Computed values

Q: What does GGA-PBEsol give for a neutral Ge-on-Ru antisite (site 3 of 3) in orthorhombic Sc6Ru5Ge (Immm) (24-atom supercell, referenced to the pure elements)?
A: The defect formation enthalpy ΔHf is -0.90 eV.

Q: What does MACE-MPA-0 (machine-learned potential) give for a substitutional B impurity at the Al site (site 2 of 3) in rhombohedral InAl5N4As2 (R3) (on 1 of 10 sublattice sites)?
A: The substitutional energy is 2.60 eV.

Task: estimate the GGA-PBEsol result for a substitutional W impurity at the vanadium site in rhombohedral Sc3VRu4 (R-3m) (on 1 of 4 sublattice sites).
Answer: near-Fermi-level density of states (DOS, window half-width ≈ 0.4 eV) 0.577 states/eV per atom

Q: What does r²SCAN give for the tetragonal V8Mo (101) surface (I4/mmm) (11.3 Å thick film)?
A: The surface energy γ is 2.79 J/m2.

Q: What does GGA-PBEsol give for a neutral P vacancy (site 5 of 7) in Ga6Al2NP7 (Pm) (32-atom cell, from the pure elements)?
A: The defect formation enthalpy ΔHf is 3.00 eV.

Task: estimate the PBEsol+DMFT result for tetragonal GdFeSi (P4/nmm).
Answer: largest persistent d-electron local moment in the paramagnet 0.273 Bohr magnetons and highest instantaneous on-site magnetic moment of the d electrons 1.703 Bohr magnetons

Q: What does GGA-PBEsol give for a (110) film of CaCuBi (about 9 Å thick, with Ba for the outermost Ca)?
A: The average nearest-neighbor distance is 2.783 Å, the thickness excluding van der Waals radii is 8.095 Å and the substituent–host NN distance in the slab is 3.100 Å.

Task: estimate the HSE06 result for the tetragonal MnFeAl (110) surface (I4mm) (9.4 Å thick film).
Answer: net magnetic moment μ 1.99 μB/atom